First-principles data

Calculations on a thin film exposing the (001) face of hafnium carbide (thickness ~12 Å, Zr replacing the outermost Hf atoms) with GGA-PBEsol yield a mean distance to the closest neighbouring atom of 2.271 Å, a thickness t measured between outermost atomic centres of 9.227 Å and a nearest-neighbour separation between a substitutional atom and the host film of 2.235 Å. Calculations on the (112̄0) surface plane of hexagonal BiNa₆Sb (space group #187) (t_film = 10.9 Å) with GGA-PBE yield a mean distance to the closest neighbouring atom of 3.118 Å, a film thickness (nucleus to nucleus) of 8.573 Å and a shortest interatomic contact of 2.993 Å.